A Zr atom (bonded to 5 O at 1.88 to 2.31 Å; 4.2 Å from the defect's centre; 2.0 Å into the amorphous Hf0.5Zr0.5O2 from the interface) at an O vacancy (charge +2; 5.6 Å into the amorphous Hf0.5Zr0.5O2 from the interface) in a stack of amorphous Hf$_{0.5}$Zr$_{0.5}$O$_{2}$ on an amorphous SiO$_{2}$ substrate was studied in r2SCAN ΔSCF on HSE06 geometries (remark: atoms' shifts narrowly missed their lab check; one small model of the interface; includes a wider rearrangement of the stack), where its Zr 3d XPS peak shift toward higher binding energy from the average position inside the amorphous Hf$_{0.5}$Zr$_{0.5}$O$_{2}$ before the defect is introduced equals 0.12 eV.